rSCAN run on WMoS3Se (R3m), Br substituting for Se, under -1.5% of biaxial strain in the (0001) plane (on the ordered crystal's own axes), 1 in 4 (remark: doubtful: it includes the strain energy of another functional's geometry) finished: energy of substitution = 1.45 eV
PET-OMat-S (machine-learned potential) run on AlB2P3 (#36), Si on the Al site, 1 out of 12 finished: energy of substitution = 0.81 eV
PBEsol+D3 run on Al5InN6 (#156), C on the N site (site 6 of 6), 1 out of 24 (remark: doubtful: it includes the strain energy of another functional's geometry) finished: energy of substitution = 3.93 eV
PBEsol run on In7PAs6 (#146), Pb on the In site (site 1 of 3), 1 out of 14 finished: energy of substitution = 1.20 eV